DFT results

Ba2TbRuO6 in Fm-3m
functional: HSE
remark: 4f levels left out
calculated smallest direct band-gap energy E_g,dir: 2.38 eV

KTl₂Pb₂Br₇ in Imm2, No. 44
functional: r²SCAN+rVV10
calculated smallest direct band-gap energy E_g,dir: 3.10 eV
calculated band gap with SOC: 1.98 eV

C₇H₁₄ClNO₂ in P2₁/m, No. 11
functional: HSE
calculated smallest direct band-gap energy E_g,dir: 6.69 eV
calculated band gap with SOC: 6.69 eV

ordered CsTe₀.₅S₁.₅ in P2₁/c, No. 14
functional: HSE
calculated smallest direct band-gap energy E_g,dir: 3.39 eV
calculated band gap with SOC: 3.33 eV
calculated minimum vertical band gap in the presence of SOC: 3.35 eV

YMgInSe₃ in Cmcm, No. 63
functional: HSE
calculated smallest direct band-gap energy E_g,dir: 2.30 eV
calculated band gap with SOC: 2.21 eV

HfTeSe in P2₁/m, No. 11
functional: HSE
calculated smallest direct band-gap energy E_g,dir: 0.57 eV
calculated band gap with SOC: 0.10 eV
calculated minimum vertical band gap in the presence of SOC: 0.37 eV

Cu₄CoS₄ in I4̄2m, No. 121
functional: HSE
calculated smallest direct band-gap energy E_g,dir: 0.39 eV

K₂USbO₆ in Fm3̄m, No. 225
functional: r²SCAN+U
calculated smallest direct band-gap energy E_g,dir: 2.23 eV
calculated band gap with SOC: 2.10 eV

Ag₂Sc₂PuS₆ in C2/m, No. 12
functional: HSE
calculated smallest direct band-gap energy E_g,dir: 1.56 eV

CsNa₂As in Pmmn, No. 59
functional: HSE
calculated smallest direct band-gap energy E_g,dir: 0.84 eV
calculated band gap with SOC: 0.75 eV

BiMnAlO₅ in Pbam, No. 55
functional: HSE
calculated smallest direct band-gap energy E_g,dir: 2.19 eV
calculated band gap with SOC: 2.11 eV

K₂NaIrO₆ in Fm3̄m, No. 225
functional: HSE
calculated smallest direct band-gap energy E_g,dir: 1.27 eV
calculated band gap with SOC: 1.20 eV
calculated minimum vertical band gap in the presence of SOC: 1.23 eV

BaLa₂In₂Se₇ in Pbam, No. 55
functional: HSE
calculated smallest direct band-gap energy E_g,dir: 1.54 eV
calculated band gap with SOC: 1.48 eV

RbMgZnCl5 in C2/c
functional: HSE
calculated smallest direct band-gap energy E_g,dir: 5.99 eV
calculated band gap with SOC: 5.97 eV

PtAlO₄ in I4₁md, No. 109
functional: HSE
calculated smallest direct band-gap energy E_g,dir: 0.44 eV

CsCuH₂ in R3̄m, No. 166
functional: HSE
calculated smallest direct band-gap energy E_g,dir: 1.55 eV
calculated band gap with SOC: 1.25 eV